Relaxed structures from a DFT study of a Si vacancy near the interface of HfO2/SiO2 on Si(001)

They can include metastable forms and reference structures, such as a clean host or a free molecule. Learned potentials proposed many of the starting structures, and made any amorphous part.

A periodic cell (H8Hf66O260Si243), relaxed in HSE06:
577
Lattice="10.8885 10.8885 0 -10.8885 10.8885 0 1.0762 -0.3654 37.9438" pbc="T T T"
O -2.57 8.105 0.225
O -8.036 13.605 0.168
O 2.854 13.601 0.18
O -2.57 18.989 0.227
Si -1.426 9.256 0.279
Si -6.858 14.727 0.301
Si 4.03 14.724 0.313
Si -1.427 20.141 0.28
Si 1.593 1.719 0.431
Si 2.001 7.042 0.384
Si -6.788 9.382 0.45
Si 1.591 12.605 0.438
Si 2.001 17.931 0.386
Si -3.689 6.966 0.51
Si 4.099 9.38 0.452
Si -3.69 17.85 0.509
Si -1.721 3.562 0.643
Si -3.388 12.673 0.591
Si 7.497 12.671 0.602
Si -1.718 14.45 0.637
Si 0.239 8.135 1.565
Si -8.066 10.936 1.642
Si 2.818 10.929 1.646
Si 0.239 19.023 1.569
Si 3.02 5.449 1.729
Si -2.413 10.893 1.73
Si 8.478 10.889 1.736
Si -5.223 13.656 1.677
Si 5.665 13.655 1.698
Si 3.016 16.338 1.737
Si -2.586 5.38 1.821
Si -5.258 8.183 1.765
Si 5.629 8.178 1.765
Si -2.589 16.262 1.818
Si 0.098 2.75 1.87
Si 0.093 13.637 1.872
Si -1.108 6.786 3.018
Si -9.365 9.526 3.019
Si 1.518 9.52 3.022
Si -6.625 12.259 3
Si 4.248 12.255 3.011
Si -1.113 17.668 3.016
Si 1.556 4.147 3.084
Si -6.554 6.793 3.144
Si 4.334 6.786 3.142
Si -3.862 9.563 3.066
Si 7.025 9.555 3.067
Si 1.545 15.036 3.087
Si -1.105 1.28 3.209
Si -3.958 4.1 3.187
Si -1.117 12.171 3.21
Si -3.974 14.984 3.176
Si -7.981 8.186 4.406
Si -2.496 8.156 4.391
Si 2.907 8.177 4.405
Si -5.267 10.908 4.404
Si 5.623 10.906 4.4
Si -7.965 13.62 4.4
Si 2.89 13.609 4.411
Si -2.496 19.035 4.393
Si -2.519 2.706 4.465
Si 0.212 5.48 4.457
Si -10.632 10.83 4.519
Si 0.238 10.822 4.515
Si -2.554 13.584 4.457
Si 0.194 16.359 4.463
Si -5.258 5.453 4.553
Si -5.257 16.341 4.555
Si -1.119 4.079 5.819
Si 4.245 4.07 5.829
Si -3.838 6.817 5.82
Si 1.564 6.83 5.801
Si 7.039 6.817 5.832
Si -6.607 9.54 5.789
Si -1.171 9.492 5.819
Si 4.272 9.54 5.777
Si -3.923 12.245 5.805
Si -9.276 12.251 5.817
Si 1.547 12.252 5.836
Si 6.978 12.254 5.782
Si 4.234 14.949 5.809
Si -1.184 14.968 5.804
Si 1.556 17.722 5.785
Si -1.162 20.377 5.803
Si -2.558 10.871 7.144
Si 8.371 10.905 7.107
Si 5.626 13.607 7.147
Si 2.878 16.324 7.132
Si 0.283 2.739 7.204
Si -2.497 5.428 7.177
Si 2.916 5.468 7.165
Si 0.195 8.148 7.171
Si -5.244 8.165 7.153
Si 5.656 8.197 7.153
Si -7.931 10.91 7.201
Si 2.931 10.904 7.174
Si -5.263 13.609 7.175
Si 0.117 13.585 7.205
Si -2.525 16.313 7.206
Si 0.195 19.036 7.167
Si -1.153 1.368 8.477
Si -3.893 4.059 8.508
Si -1.131 6.775 8.539
Si 4.27 6.836 8.508
Si -9.323 9.51 8.499
Si -3.864 9.504 8.522
Si 1.534 9.54 8.501
Si 7.022 9.583 8.486
Si 4.295 12.268 8.535
Si 1.514 14.979 8.492
Si 4.275 17.647 8.475
Si -1.163 17.695 8.54
Si 1.682 4.099 8.61
Si -1.324 12.248 8.597
Si -6.553 12.259 8.588
Si -3.935 14.963 8.564
Si 0.213 0.015 9.821
Si 8.394 8.257 9.845
Si 0.111 10.857 9.838
Si 2.912 13.661 9.842
Si 2.9 18.978 9.827
Si 0.242 5.436 9.9
Si 5.656 5.522 9.89
Si -2.523 8.125 9.879
Si 2.928 8.214 9.862
Si -5.228 10.825 9.903
Si 5.692 10.928 9.877
Si 8.362 13.586 9.864
Si 0.135 16.273 9.882
Si 5.626 16.299 9.862
Si 3.169 2.83 10.039
Si -2.796 13.532 10.062
Si 1.647 1.384 11.07
Si -6.57 9.401 11.148
Si 1.499 12.266 11.068
Si -1.169 4.069 11.193
Si -3.9 6.76 11.213
Si 1.59 6.842 11.222
Si 6.993 6.943 11.164
Si 4.327 9.57 11.197
Si 9.735 9.59 11.248
Si -1.318 14.949 11.206
Si 1.533 17.637 11.195
Si -1.214 9.502 11.261
Si 7.041 12.243 11.303
Si 4.28 14.974 11.276
Si 4.634 4.247 11.585
Si -4.224 12.101 11.614
Si -7.876 10.895 12.347
Si 0.243 2.658 12.412
Si 2.921 10.997 12.396
Si 0.08 13.515 12.421
Si -2.643 16.416 12.504
Si 0.207 19.046 12.514
Si -2.532 5.425 12.566
Si 2.998 5.597 12.636
Si -5.216 8.107 12.619
Si 0.209 8.172 12.594
Si 5.664 8.242 12.63
Si 5.664 13.612 12.649
Si 2.909 16.366 12.617
Si -2.617 10.75 12.717
Si 8.372 10.867 12.725
Si -6.249 12.114 13.551
Si -4.286 15.086 13.604
Si 1.62 4.037 13.68
Si -9.184 9.518 13.68
Si 1.421 14.913 13.694
Si 1.606 9.658 13.753
Si -1.232 17.763 13.849
Si -1.004 1.333 13.921
Si -1.125 6.76 13.925
Si -1.22 12.186 13.909
Si 4.226 12.239 13.912
Si 7.035 14.967 14.01
Si 4.251 17.748 14.043
Si 4.202 7.043 14.073
Si -3.865 9.354 14.163
Si 6.979 9.525 14.164
Si 2.9 2.498 14.868
Si -2.519 13.847 14.921
Si -0.187 16.025 14.94
Si 0.723 0.18 15.065
Si 0.109 5.136 15.055
Si -5.764 10.372 15.113
Si 2.549 13.425 15.052
Si -2.117 2.945 15.169
Si 5.791 5.794 15.223
Si -7.578 8.744 15.183
Si 3.242 8.879 15.226
Si 5.072 10.477 15.233
Si 0.476 11.109 15.181
Si -5.023 5.704 15.302
O -8.945 12.133 15.296
O -1.466 15.041 15.333
Si 8.195 7.847 15.432
Si -2.628 7.751 15.467
O 1.49 12.312 15.609
O -1.007 4.063 15.656
O 7.071 6.697 15.681
O -3.799 6.668 15.782
H 0.875 5.792 16.136
H 0.506 16.508 16.146
O 3.156 3.229 16.307
O -3.037 13.209 16.334
O 3.02 14.231 16.379
H -5.538 10.923 16.479
O 8.188 13.065 16.487
O 0.462 21.263 16.531
O 0.27 10.271 16.579
H 5.354 10.923 16.627
O 5.166 5.327 16.652
O -8.35 8.664 16.662
O 2.479 8.716 16.694
O 5.113 16.243 16.701
O -1.967 8.047 16.945
O -2.023 18.977 16.921
Si 1.26 9.395 17.541
Si 1.336 20.279 17.498
Si 2.605 3.334 17.834
Si -3.081 13.612 17.904
Si 2.567 14.287 17.928
O 6.475 14.404 17.887
O 1.076 3.927 17.959
O -0.8 5.901 17.98
Si 7.872 13.591 17.983
O 1.054 14.901 18.042
O -0.87 16.833 18.002
Si 5.281 4.659 18.106
O -4.467 14.418 18.071
Si 5.314 15.504 18.111
O 0.321 19.178 18.11
Si -1.077 7.482 18.186
O 0.341 8.252 18.214
Si -1.109 18.425 18.156
O -1.67 14.356 18.274
O -1.657 3.471 18.453
O 3.775 4.219 18.546
O -8.22 12.752 18.476
O 2.634 12.804 18.54
Si -0.353 4.459 18.592
O 3.82 15.083 18.614
Si -0.423 15.379 18.584
O -8.896 10.229 18.716
O 1.927 10.287 18.71
O -3.328 12.329 18.837
O 7.487 12.38 18.951
O -4.942 5.543 19.278
O 5.854 5.635 19.271
Si -8.806 11.652 19.488
Si 2.041 11.683 19.52
O -1.853 7.724 19.616
O -1.849 18.693 19.602
O 0.58 1.274 19.863
O -4.215 10.085 19.938
O 0.544 12.198 19.896
O 6.675 10.084 19.966
O -0.127 4.671 20.169
Si 7.55 11.436 20.245
Si -3.353 11.453 20.189
O -0.253 15.54 20.167
O 9.145 11.149 20.443
O -1.772 11.152 20.461
Si -4.498 5.184 20.794
O -7.931 11.528 20.832
Si -4.539 16.108 20.766
O 2.92 11.518 20.857
Si -0.477 1.041 21.038
O -3.095 15.449 21.032
O -3.051 4.542 21.074
Si -0.514 11.937 21.06
Si -1.676 7.989 21.208
Si -1.695 18.897 21.207
Hf -4.876 8.804 21.263
Hf 5.989 8.815 21.29
O -5.631 15.078 21.415
O 5.285 15.056 21.44
O -4.508 6.661 21.485
O 6.362 6.682 21.488
O -0.526 8.96 21.599
O -3.852 12.145 21.558
O 7.086 12.102 21.632
O -0.537 19.844 21.63
O 3.237 5.791 21.666
O 3.261 16.669 21.661
Hf -1.147 4.477 21.787
Hf -1.214 15.36 21.811
O -0.845 2.421 21.883
O -6.719 8.247 21.869
O 4.144 8.258 21.882
O -0.878 13.314 21.907
O -3.028 8.555 22.013
O 7.845 8.573 22.024
O -1.589 17.472 22.033
O -1.552 6.578 22.056
O 1.573 18.621 22.132
O 2.835 3.182 22.166
Si 3.874 4.4 22.186
O 1.55 7.728 22.154
O 2.85 14.065 22.172
Si 3.893 15.28 22.195
O 0.191 0.298 22.316
O 0.147 11.185 22.335
Si 3.011 7.217 22.373
Si 3.031 18.101 22.36
O -5.436 10.26 22.547
O 5.409 10.281 22.571
Hf -7.765 11.958 22.751
Hf 3.131 11.951 22.771
O 0.389 4.821 23.136
Hf 0.693 9.26 23.126
O 0.373 15.71 23.126
Hf 0.714 20.144 23.12
Hf -3.308 6.639 23.307
O -8.273 9.987 23.256
O 2.589 9.986 23.277
Hf -3.321 17.542 23.309
Hf -4.31 11.771 23.469
Hf 6.577 11.755 23.519
O -6.008 12.836 23.542
O 4.889 12.845 23.567
O 1.586 1.847 23.721
O 1.577 12.734 23.711
O 3.837 4.625 23.841
O -4.418 5.024 23.825
O 3.84 15.514 23.847
O -4.428 15.919 23.819
Hf -0.449 1.566 23.935
O -2.033 4.877 23.934
Hf -0.458 12.456 23.95
O -2.047 15.774 23.927
O 3.345 7.236 24.044
O -4.999 7.621 24.038
O 5.875 7.629 24.037
O -2.494 12.892 23.98
O 8.408 12.888 23.999
O 3.356 18.124 24.031
Hf -6.428 9.216 24.104
Hf 4.439 9.218 24.122
Hf 1.842 3.854 24.175
Hf 1.836 14.745 24.16
O 0.574 18.737 24.646
Hf -0.469 6.051 24.717
O 0.567 7.852 24.659
O -0.25 10.635 24.733
O 10.647 10.637 24.723
Hf -0.469 16.94 24.712
O -2.166 7.451 24.769
O -2.166 18.343 24.767
O -4.667 10.192 24.865
O 6.217 10.175 24.889
Hf 5.036 5.94 24.988
Hf -3.402 14.516 25.011
Hf 7.504 14.514 25.012
Hf 5.045 16.828 24.988
O -7.181 11.243 25.063
O 3.71 11.242 25.065
O 0.112 3.082 25.254
O 0.11 13.98 25.252
O 1.37 5.506 25.447
O 1.373 16.396 25.435
O -4.324 12.594 25.495
O 6.572 12.586 25.52
Hf -6.358 13.09 25.691
Hf 4.533 13.101 25.701
O 2.711 3.03 25.889
O 2.708 13.918 25.88
O -5.312 14.918 25.928
O 5.585 14.917 25.933
Hf 2.15 7.338 26.008
O -7.179 8.796 26.004
O 3.704 8.796 26.022
Hf 2.157 18.225 25.999
O -4.194 6.292 26.332
O 6.694 6.29 26.326
O 3.748 6.047 26.506
O -2.278 9.781 26.507
O 8.613 9.785 26.509
O 3.751 16.935 26.502
O -1.105 6.017 26.597
O -1.103 16.904 26.592
Hf -4.058 10.668 26.728
Hf 6.832 10.664 26.747
Hf -2.586 7.597 26.771
Hf 8.302 7.596 26.77
Hf -0.361 10.446 26.787
Hf 10.532 10.449 26.78
O 1.46 0.792 26.857
O -2.905 3.772 26.91
O 1.281 9.142 26.872
Hf -7.865 10.487 26.902
Hf 3.021 10.492 26.911
O 1.457 11.683 26.858
O -2.909 14.66 26.904
O 1.283 20.028 26.863
O -0.958 1.474 27.046
O -0.961 12.364 27.036
Hf 0.936 2.729 27.156
Hf 0.936 13.621 27.152
O -6.197 11.81 27.338
O 4.687 11.815 27.346
O 6.509 8.848 27.563
O -4.39 8.859 27.554
Hf -4.379 4.938 27.897
Hf -4.381 15.826 27.895
O -0.913 7.951 28.014
O -0.912 18.836 28.011
O 1.936 6.917 28.063
O 1.937 17.805 28.056
O -0.505 3.933 28.201
O -3.634 12.05 28.163
O 7.257 12.047 28.179
O -0.506 14.82 28.197
O 2.238 3.803 28.319
O 2.241 14.691 28.315
Hf -2.019 13.403 28.375
Hf 8.871 13.404 28.381
Hf 3.377 5.486 28.492
O -2.862 6.192 28.543
O -5.982 14.593 28.474
O 4.907 14.593 28.475
Hf 3.378 16.377 28.49
O -2.861 17.079 28.54
Hf -0.93 5.878 28.74
Hf -0.93 16.766 28.737
O -5.674 6.424 28.842
O 5.216 6.421 28.843
O -8.11 9.729 28.867
O 2.773 9.735 28.874
O -0.267 10.346 28.867
O 10.625 10.342 28.862
Hf 0.831 8.528 28.975
Hf 0.833 19.415 28.97
Hf -5.298 12.784 29.198
Hf 5.592 12.787 29.204
O 0.918 1.886 29.362
Hf -5.123 8.364 29.386
Hf 5.768 8.358 29.392
O 0.919 12.777 29.363
O -3.592 14.37 29.407
O 7.296 14.37 29.413
O -5.489 10.514 29.653
O 5.4 10.508 29.651
O -7.165 12.417 29.895
O 3.727 12.416 29.902
O 0.172 6.955 30.11
O 0.174 17.843 30.106
Hf 2.352 2.991 30.204
Hf 2.354 13.881 30.203
O -1.628 12.768 30.261
O 9.263 12.768 30.267
O 2.889 5.125 30.375
O -3.516 8.24 30.376
O 7.375 8.238 30.382
O 2.889 16.014 30.373
Hf -7.287 10.387 30.523
Hf 3.604 10.386 30.527
Hf 0.002 11.391 30.582
Hf 10.889 11.387 30.58
O -1.345 4.652 30.771
O -1.343 15.54 30.769
O -6.47 8.509 30.9
O 4.418 8.506 30.902
O 0.905 9.374 30.882
O 0.908 20.261 30.878
O -5.034 13.392 31.246
O 5.857 13.391 31.253
Hf -2.962 14.143 31.397
Hf 7.928 14.142 31.403
O 1.941 0.862 31.606
O 1.941 11.75 31.61
O 1.069 3.701 31.674
O 1.071 14.59 31.672
Si -3.173 8.426 31.941
Si 7.718 8.424 31.947
Si -0.301 4.506 31.984
Si -0.299 15.395 31.982
O 3.518 3.407 32.059
O -3.813 4.93 32.103
Hf 0.275 7.88 32.143
O 3.52 14.298 32.06
O -3.813 15.819 32.099
Hf 0.277 18.768 32.141
O -1.713 7.863 32.19
O -1.71 18.749 32.193
O 2.405 7.23 32.263
O -3.417 9.968 32.33
O 7.474 9.966 32.338
O -1.005 11.001 32.279
O 9.885 10.996 32.279
O 2.406 18.119 32.26
Hf 2.523 5.204 32.462
Si -6.059 13.498 32.515
Si 4.83 13.499 32.521
Hf 2.525 16.093 32.462
O 0.359 5.829 32.617
O -3.063 12.614 32.637
O 7.828 12.611 32.641
O 0.361 16.718 32.614
O -7.681 9.855 32.702
O 3.211 9.855 32.705
O -4.371 7.603 32.762
O 6.519 7.601 32.766
Si -2.471 11.153 32.933
Si 8.421 11.151 32.938
O -6.645 12.022 32.88
O 4.243 12.023 32.885
O 4.739 5.97 32.955
Hf -6.826 7.972 32.964
Hf 4.062 7.971 32.966
Si -8.152 11.376 32.996
Si 2.737 11.376 33
O 4.739 16.86 32.954
O -1.097 3.604 33.105
Si -4.502 5.956 33.107
Si 6.387 5.953 33.106
O -1.093 14.492 33.104
O 0.29 8.718 33.941
O -5.464 14.198 33.861
O 5.424 14.199 33.868
O 0.292 19.604 33.941
O 1.917 0.793 34.317
O 1.92 11.679 34.322
O 2.448 5.224 34.423
O 2.449 16.114 34.422
O -3.7 5.855 34.523
O -3.697 16.738 34.522
O -2.617 10.97 34.555
O 8.278 10.971 34.562
Si -0.894 3.445 34.762
O 3.424 7.636 34.824
Si -0.892 14.331 34.761
O 3.425 18.526 34.822
O 0.627 2.889 35.116
O 0.629 13.775 35.117
O -1.26 4.912 35.317
O -1.627 7.462 35.266
O -2.084 13.397 35.279
O 8.804 13.399 35.283
O -1.257 15.799 35.317
O -1.626 18.348 35.265
O 3.488 2.523 35.352
Si 2.452 6.473 35.445
Si -0.135 8.139 35.376
O 3.489 13.411 35.359
Si -5.777 13.675 35.389
Si 5.113 13.674 35.395
Si 2.454 17.362 35.445
Si -0.134 19.025 35.376
Si 1.957 1.948 35.464
Si -2.407 6.063 35.496
O -4.68 12.461 35.524
O 6.21 12.46 35.527
Si 1.959 12.835 35.469
Si -2.405 16.949 35.495
Si -3.069 12.137 35.574
Si 7.822 12.137 35.58
O 0.945 6.994 35.733
O 0.947 17.882 35.734
O -0.087 9.209 36.628
O -5.457 14.67 36.642
O -0.088 20.095 36.63
O 5.433 14.664 36.653
O 1.872 1.245 36.921
O 2.87 5.907 36.912
O 1.873 12.133 36.926
O 2.873 16.797 36.912
O -3.034 6.001 36.993
O -3.033 16.887 36.991
O -2.742 11.681 37.078
O 8.145 11.685 37.086
H -5.064 9.588 37.183
H 5.823 9.592 37.188
H -0.174 3.615 37.252
H -0.165 14.51 37.25
O -6.798 7.889 37.923
O 4.09 7.888 37.918
